With PBEsol, we obtain for Mg2ZnS3 [Cc] a static k value of 7.4.
Calculations on HfTa2N [P4/nmm] (at 4 GPa) with PBEsol (remark: without LO-TO splitting) yield a highest optical phonon frequency at Γ of 591 1/cm.
Calculations on Sc3In3YN7 [R3m] with PBEsol yield a CBM effective mass of 0.67 m_e.
With DD-PBE0, we obtain for Cs2CaS2 [Ibam] (in the Cs2CaSe2 lattice) a calculated E_gap of 4.27 eV.
With HSEsol+SOC, we obtain for face-centered cubic platinum a calculated E_gap of 0.00 eV. Experiment gives it a band gap of 0 eV (a metal, no gap).
With rev-vdW-DF2, we obtain for Zn5S4Te [I-4m2] a volume of 21.7 Å³ per atom.
Calculations on HgCN2 [R-3m] with LDA yield a calculated smallest valence-to-conduction band gap at the same k-point of 1.155 eV.
With SevenNet-0 (machine-learned potential), we obtain for MgIn2SeS2Te [P1] a B0 of 26 GPa.